RPBE on rescaled rev-vdW-DF2 geometries gives diffusion of subsurface O toward the Rh(111) surface (the most weakly bound atom of an adsorbed layer of 5.3 O atoms/nm² (3 per cell), with the others left on the surface, from its most stable site 2.15 to 4.3 Å deep to that up to 2.15 Å deep) (remark: not checked against measurements; not the effective barrier, as the route passes a lower minimum that would trap the atom) an energy of the saddle point relative to the starting site, without zero-point energy of 1.45 eV.

DFT (r2SCAN) predicts that interstitial Sn in MoC [P-6m2] (remark: not checked against measurements; it pushes an atom of C off its site) has a heat of solution of Sn from bulk tin of 11.64 eV.

DFT (LDA) predicts that an α-In2Se3-type monolayer of AlGaSSe2 (Se-Al-S-Ga-Se from the bottom) (relaxed from a polar start, fourfold metal below and sixfold above) (remark: not checked against measurements; another form is lower than the polar one) has a lattice const. of 3.688 Å, a thickness d (outermost atomic plane to outermost atomic plane) of 6.05 Å, a height of the central anion layer above the metals' mean position of 0.337 Å, a 2D polarization P$_z$ (+z upward, normal to the layers) of -12.20 pC/m and an out-of-plane electrostatic potential difference Δφ, vacuum above minus below of -1.378 V.

rev-vdW-DF2 predicts that SiH$_3$N(CH$_3$)$_2$ adsorbed on the PF$_3$-precovered Si-terminated NiSi$_2$(111) surface (1.7 PF$_3$/nm²) (1.15 nm² cell) (remark: an adsorbed state may be short-lived) has a net QTAIM charge on the adsorbate of -0.02 e, a work function shift upon adsorption of -0.23 eV and a highest-frequency harmonic mode of the adsorbate of 3057 1/cm.

ωB97M-V//ωB97X-D3(BJ) predicts that the gas-phase dissociation SiCl3(iPr-amd)⁻ → SiCl3⁻ + iPr-amd (iPr-amd: N,N'-diisopropylacetamidinato) (remark: not checked against measurements) has a dissociation energy D_0 of 1.69 eV.

DFT-PBEsol predicts that the band of the N-H stretch of NH bonded to three Al (one mode per cell) at the reacting site after the step N-H* + N-Hf(NH2)3* → (N)2Hf(NH2)2* + NH3 (earlier: HfCl4 binds at N-H and loses Cl as HCl, then NH3 replaces the grafted group's Cl with NH2, releasing HCl (three times)) on AlN(10-10), with one NH2 on each top Al and one H on each top N (0.9 nm² cell) (remark: not checked against measurements; the product may have lower forms) has an absolute IR intensity A per cell (E-field perpendicular to the surface) of 9.3 km/mol.

r²SCAN+rVV10//rev-vdW-DF2 gives HCOOH(ads) → COOH(ads) + H(ads) on chd-precovered (1.2 nm⁻²) Ru(10$\bar{1}$5) (1.69 nm² cell, chd: 1,3-cyclohexadiene) (remark: the same calculation in rev-vdW-DF2 missed its lab check on clean surfaces' barriers; any barrier to entering the layer is left out; the saddle is mainly another motion than the bond's breaking) a transition-state energy relative to the gas-phase reactant of -1.16 eV.

DFT (r2SCAN) gives an O atom (bonded to 1 Ga and 3 Zn; 2.92 Å from the defect) at an O vacancy (charge 0; the missing O was bonded to 1 Ga and 3 Zn; nearest metals Zn at 1.4 Å, Zn at 1.8 Å, Zn at 1.9 Å, Ga at 3.0 Å and Zn at 3.4 Å) in Ga-Zn-O in the amorphous phase (Ga:Zn at. ratio 1:5) (remark: such values missed their lab check; a learned potential made the glass; includes a lasting rearrangement of the glass) a ¹⁷O NMR quadrupolar coupling parameter C_Q of -4.32 MHz and an EFG asymmetry parameter η of 0.46.

HSE06-D3(BJ)//r²SCAN+rVV10 predicts that the etch step (*Si)SiF3 + Cl(g) → *Si• + SiClF3(g) (Cl• breaking the last Si-Si back bond; once the site has reacted with 2 F2) on Si(100)(2×1)-F, one F atop each dimer atom (1.18 nm² cell) (remark: this method missed its lab check on barriers; a barrierless path may exist; its electronic state is in doubt; semilocal DFT tends to lower or remove radicals' barriers; without the halogen atom's spin-orbit coupling) has an E$_{TS}$ − E$_{separated}$ reactants of 0.26 eV.

DFT-PBEsol gives Ir randomly substituted for Ta in tantalum [#229] (3.0 per 100 lattice sites) a d$_{min}$(Ir–Ir) of 2.94 Å, a shortest Ir–Ta distance of 2.73 Å and a d$_{min}$(Ta–Ta) of 2.77 Å.

ωB97M-V/C-PCM//B3LYP-D4 predicts that the aqueous cleavage of the Si-Ge bond of SiH-Ge at a corner of a ten-atom cage cut from silicon and capped with H, as on a (111) face, with Si elsewhere (a cluster model of SiGe) by HF (3 further explicit waters, etchant at 1 mol/L, associative path) (remark: this method missed its lab check; the change with temperature is unreliable; rough, as its top isn't a saddle; ωB97M-V's barriers for Ge and SiGe are far above those from measured etch rates) has a log10(k$_{Eyring}$/s⁻¹) per bond at 80 °C with 1 mol/L etchant of -8.0.

rev-vdW-DF2 predicts that SiCl4 adsorbed on Co/Si-terminated CoSi(100) precovered with 3.2 Me-amd per nm² (1.56 nm² cell, Me-amd: N,N'-dimethylacetamidinate) (remark: the layer has a lower arrangement that the search missed) has a maximum Cl–Si bond distance in the adsorbate of 2.04 Å.

DFT (r2SCAN) gives a free-standing 1.21 nm diameter [110] nanowire of OsAl [Pm-3m] (36 atoms per repeat, as Al18Os18) (remark: this method missed its lab check on elements' work functions; magnetic here, unlike the bulk, perhaps spuriously) a Φ of 4.53 eV.

r²SCAN-D4/SMD//B3LYP-D4 with 12 explicit outer waters predicts that the aqueous-phase conversion of [Ru(C$_{10}$H$_{12}$N$_2$O$_8$)(H$_2$O)]⁻ to [Ru(C$_{10}$H$_{12}$N$_2$O$_8$)(OH)]²⁻ with release of H⁺ (ligand, in any protonation state: ethylenediaminetetraacetate) (remark: the same calculation in ωB97M-V/SMD missed its lab check; the method's mean absolute error on like measurements is 2.6 log units; a structure keeps a stray imaginary mode) has a −log K$_a$ at 25 °C of 6.1.

binary-encounter-Bethe (BEB) theory on G0W0 levels//ωB97X-D3(BJ) predicts that gaseous Sn(vinyl) (name: vinyltin) (remark: not checked against measurements) has a Maxwellian electron-impact ionization rate coefficient at T$_e$ = 2 eV of 1.4e-15 m³/s, a Maxwellian electron-impact ionization rate coefficient at T$_e$ = 3 eV of 6.6e-15 m³/s, a Maxwellian electron-impact ionization rate coefficient at T$_e$ = 5 eV of 2.8e-14 m³/s and a Maxwellian electron-impact ionization rate coefficient at T$_e$ = 10 eV of 1e-13 m³/s.

r²SCAN+rVV10 predicts that amorphous HfO$_2$ with 6.7 OH/nm² after adsorption of 1.7 HCl/nm² (1.20 nm² cell) (remark: a rebuilt layer, which a real surface needn't reach; one patch of a glass that a learned potential made) has a ⟨d(Hf–O)⟩ of the intact back bonds after modification for surface Hf bonded to 1 of the added Cl atoms of 2.150 Å.